Cu3RuZn4 (space group P4/mmm, no. 123)
functional: AM05
density of states within about 0.4 eV of the Fermi level: 0.370 states/eV per atom

Al12Sr (space group C2/m, no. 12)
functional: r2SCAN+SOC
density of states within about 0.4 eV of the Fermi level: 0.393 states/eV per atom

CuIr2Sc3 (space group P2/m, no. 10)
functional: DFT-LDA
density of states within about 0.4 eV of the Fermi level: 0.542 states/eV per atom

Ca2Ir2Ga (space group Immm)
functional: HSE06 hybrid DFT
density of states within about 0.4 eV of the Fermi level: 0.292 states/eV per atom

ordered LaGa0.5Al3.5 (space group P-4m2, no. 115), neutral aluminum-site vacancy (VAl) (site 2 of 5), periodic cell with 30 atoms
functional: r2SCAN meta-GGA
density of states within about 0.4 eV of the Fermi level: 0.439 states/eV per atom

As3Se2 (space group C2/m, no. 12)
functional: vdW-DF-C09
density of states within about 0.4 eV of the Fermi level: 0.399 states/eV per atom

Co2NiAu6Ga6 (space group R3)
functional: BEEF-vdW
density of states within about 0.4 eV of the Fermi level: 0.596 states/eV per atom

PtCu3Al3 (space group R3m)
functional: HSE06 hybrid DFT
density of states within about 0.4 eV of the Fermi level: 0.270 states/eV per atom